α-cristobalite SiO2(101) with 4.9 single silanols per nm², band of the symmetric C-H stretch of CH3 bonded to Al (2 modes per cell) at the reacting site after the step O-SiMe3* + AlMe3 → O-AlMe2* + SiMe4 (earlier: SiMe3(NMe2) binds at O-H and loses NMe2 as HNMe2), 1.6 nm² cell by rev-vdW-DF2 (remark: such values missed their lab check in r2SCAN+rVV10; the product may have lower forms) => ω_harm (intensity-weighted mean) 2904 cm^-1
baddeleyite-type HfO2, (La(Hf) + Nb(Hf)) complex, most favourable atomic arrangement for each defect charge by hybrid DFT (HSE06) (remark: the supercell may bias an open shell's anisotropy; not checked against measurements) => ΔE_form at ε_vol = -1.5% (hydrostatic), q = +1, E_F at VBM 188 meV, ΔE_form at ε_vol = +1.5% (hydrostatic), q = +1, E_F at VBM -238 meV, strain-induced shift in formation energy under -2% in-plane biaxial strain on (001), q = +1, E_F = E_VBM 191 meV, strain-induced shift in formation energy under +2% in-plane biaxial strain on (001), q = +1, E_F = E_VBM -292 meV, ΔE^f (q = +1, E_F = E_v, σ ∥ [100], ε = -1%) -13 meV, ΔE^f (q = +1, E_F = E_v, σ ∥ [100], ε = +1%) 0 meV
amorphous-phase Ga2O3, O atom (bonded to 3 Ga; 3.51 Å from the defect) at an O vacancy with one H 2.1 Å away (charge -1; as H on metal; the missing O was bonded to 3 Ga; the metals nearest to the vacant site are Ga at 1.4 Å, Ga at 1.6 Å, Ga at 2.2 Å, Ga at 3.2 Å and Ga at 3.6 Å) by LAK on r2SCAN geometries (remark: such values missed their lab check; a learned potential made the glass; metals trap two of the electrons) => ¹⁷O C_Q 4.48 MHz
amorphous multicomponent oxide with In, Ga and Zn cations in a mole ratio of 1:3:6, O atom (bonded to 1 In and 3 Zn; 2.65 Å from the defect) at an O vacancy holding two H (charge +2; as one H on metal and a hydroxyl; the missing O was bonded to 3 In and 1 Zn; nearest metals In at 2.2 Å, In at 2.4 Å, Zn at 2.5 Å, In at 3.1 Å and In at 3.2 Å) by DFT (r2SCAN) (remark: such values missed their lab check; a learned potential made the glass) => ¹⁷O C_Q -2.40 MHz, quadrupolar asymmetry 0.83
formation of Hacac* and Pt(acac)* from Pt(acac)2* and H* on Pt(111), Hacac: acetylacetone (enol), acac: acetylacetonate by RPBE//rev-vdW-DF2 (remark: this method puts whole depositions too far uphill) => Δ_rE for separately adsorbed species -0.61 eV
amorphous multicomponent oxide with In, Ga and Zn cations in a mole ratio of 2:1:3, Zn atom (bonded to 3 O; to 4 O without the defect; 2.72 Å from the defect) at an O vacancy (charge +2; the missing O was bonded to 2 In and 2 Zn; nearest metals In at 2.3 Å, In at 2.6 Å, Zn at 2.7 Å, Zn at 3.0 Å and Zn at 3.1 Å) by LAK on r2SCAN geometries (remark: such values missed their lab check; a learned potential made the glass) => ⁶⁷Zn NQCC (C_Q) 51.1 MHz
hexagonal Ti (P63/mmc), free-standing (0001) nanofilm (thickness 1.39 nm), 6-layer slab at 300 K, current in the [11-20] direction, from site projections within atomic spheres by DFT (r2SCAN) (remark: magnetic here, unlike the bulk, perhaps spuriously; functionals differ widely on its moments) => ballistic conductance projected onto layer 1 from the top, normalized to the total 16.6 %, ballistic conductance projected onto layer 2 from the top, normalized to the total 16.6 %, ballistic conductance projected onto layer 3 from the top, normalized to the total 16.8 %
clean Si(001) 2×1, reaction In (adatom) + Si (top layer) → In (top layer) + Si (adatom) (an adatom's exchange into the top layer), 2.36 nm² slab cell by r2SCAN+rVV10 (remark: not checked against measurements; its electronic state is in doubt) => E_rxn 0.70 eV